Calculated properties

a mean-field microkinetic model on r²SCAN+rVV10//rev-vdW-DF2 (worse than guessing on published processes) predicts that thermal Cu ALD on Cu(111) using Cu(P(CH₃)₃)Cp followed by H₂O₂ (doses: 10 Pa for 2 s then 100 Pa for 10 s, with 5 s purges) (remark: this model missed its lab check; the precursor already loosens a ligand as it lands; the model has no sink for the precursor's carbon, so any that stays limits growth; saturation is unsure, as dense layers rebuild the surface; no growth of Cu, with solid C favoured; that may be false, as this functional puts deposition too far uphill) has a net Cu deposition per ALD cycle at 100 °C of 0.00 atoms/nm².